Simulation summary

W (110), bare, reaction HfCp(OMe)3 → C8H13HfO3* + H* (by C-H scission; HfCp(OMe)3 = (cyclopentadienyl)trimethoxohafnium) at a full inhibitor layer of acetic acid (bound by AcOH → C2H3O2* + ½ H2; 7.4 per nm²), 1.48 nm² cell, gas at 10 Pa
functional: transition-state theory on optB88-vdW//r2SCAN+rVV10
remark: not checked against measurements; the inhibitors move aside, over an unknown barrier; with estimated vibrations
activation energy for reaction out of the adsorbed state from the Arrhenius equation at 250 °C: 2.70 eV
log k (base 10, k in s⁻¹) for the surface reaction from the adsorbed state at 250 °C: -19.0
log10(k_rev/s⁻¹) at 250 °C: 9.3
log10 of the probability of reaction per gas-surface collision at 250 °C: -31.6

amorphous indium-gallium oxide (3:1 In:Ga), hydroxyl's O at interstitial H (charge +1)
functional: r2SCAN with half a core hole
remark: such values missed their lab check; a learned potential made the glass; some sites aren't minima in HSE06; some sites include a lasting rearrangement of the glass
site-averaged O K-edge XANES centroid (16 sites, range 528–548 eV, broadening 1 eV, aligned to the experimental ZnO peak): 539.98 eV
lowest O K-edge XAS centroid among 16 sites (528–548 eV window, 1 eV broadening, aligned to the experimental peak of ZnO): 539.58 eV
center of gravity of the O K-edge absorption spectrum between 528 and 548 eV (broadened by 1 eV, calibrated against the measured peak of ZnO, highest of 16 sites): 540.87 eV
1σ spread of the O K-edge absorption centroid over 16 sites: 0.39 eV
centre of gravity of the oxygen K-edge absorption spectrum in the range 528–548 eV (broadened by 1 eV, calibrated to the experimental ZnO peak), mean for the 4 sites with 2 In and 1 Ga nearest neighbours: 540.23 eV
centroid of the O K-edge X-ray absorption spectrum between 528 and 548 eV, broadened by 1 eV, aligned to the experimental peak of ZnO and averaged over the 9 sites where O is coordinated by 3 In: 539.82 eV